compound & space group & method & remark & result \\
\hline
SrAg$_2$Te$_2$ & P-3m1 & r2SCAN+rVV10 & - & mean electron mass 0.15 m_e \\
Na$_2$Pb$_3$Cl$_8$ & C2/m & r2SCAN shifted to the HSE06 gap with spin–orbit coupling & - & refractive index at long wavelengths 1.93; electronic permittivity 3.73; refractive index at 589 nm 2.00; birefringence at long wavelengths 0.018; birefringence at 589 nm 0.021; Abbe number 18 \\
C$_{13}$H$_{16}$N$_4$O$_3$ & P-1 & r2SCAN+rVV10 & - & calculated band gap 3.9 eV \\
LiGaGe & P6$_3$mc & r²SCAN & - & permittivity at 633 nm (ε1) 31; permittivity at 633 nm (ε2) 13 \\
YNiIn$_2$ & Cmcm & r²SCAN & - & wavelength (dip in reflectance) 460 nm; reflectance (dip in reflectance) 45 % \\
(XeF$_2$)(N$_2$O$_4$) & P-1 & r2SCAN+rVV10 & - & elastic constant (C24) -2.1 GPa; elastic constant (C25) 0.2 GPa; elastic constant (C26) 2.2 GPa; elastic constant (C34) 0.1 GPa; elastic constant (C35) -2.4 GPa; elastic constant (C36) 0.4 GPa \\
CuV$_2$F$_{12}$ & P-1 & r2SCAN+U+rVV10 & - & volume 12 Å³/atom \\
CrSn2Se4 & Pbam & r²SCAN & - & magnetisation 0.17 T; spin polarisation at Fermi level 30 % \\
K$_3$Sm$_2$AcTe$_6$ & C2/m & r2SCAN+rVV10 & 4f levels left out & calculated least direct gap 2.18 eV; calculated band gap with spin-orbit coupling 1.45 eV; calculated least direct gap with spin-orbit coupling 2.04 eV \\
Zr2Co3Ge & P63/mmc & r²SCAN & - & quadrupole coupling size (Co) 18.4 MHz; highest NQR line (Co) 3.85 MHz; field gradient Vzz (Ge) -2.85 ×10²¹ V/m²; field gradient's asymmetry (Ge) 0.10; quadrupole coupling size (Ge) 13.5 MHz; highest NQR line (Ge) 2.25 MHz \\
NaNbO$_3$ & Pnma & r²SCAN & - & nearest neighbours (Nb–O) 1.98 Å; nearest neighbours (Na–O) 2.38 Å \\
Ca$_5$VN$_5$ & Pbcm & r²SCAN & - & bulk over shear modulus 1.82; longitudinal sound speed 7.42 km/s; transverse sound speed 4.18 km/s; mean sound speed 4.65 km/s; Debye temperature 558 K; minimum lattice thermal conductivity 1.4 W/(m K) \\